Compound, Case, Theory, Remark, Result
α-quartz SiO₂(0001) slab terminated with 9.7 fluorine atoms per nm², "etch step (*O)2SiF2 + FNO(g) → (*O)SiF3 + *ONO (FNO breaking the Si-O back bond), 1.44 nm² cell", HSE06-D3(BJ)//r²SCAN+rVV10 with a CCSD(T) cluster correction, not checked against measurements, ΔE_ads prior to reaction (< 0 when bound) -0.15 eV; energy change on forming the product from the separated reactants 0.30 eV
a-InGaZnO₄ cooled at a rate of 3 × 10¹² K/s, "O atom (of a hydroxyl; neighbours Ga at 1.87 Å (which has 4 O), Zn at 2.00 Å (4 O); H at 0.989 Å; 0.99 Å from the defect) at interstitial H (charge +1; as a hydroxyl; nearest metals Ga at 2.3 Å, Zn at 2.4 Å, Zn at 2.5 Å, Ga at 2.6 Å and Zn at 3.2 Å)", LAK with a full core hole on r²SCAN geometries, such values missed their lab check; a learned potential made the glass, chemical shift of the O K absorption edge onset vs. the same atom with the defect absent 1.41 eV; O K-edge absorption centroid shift relative to the same atom without the defect 1.15 eV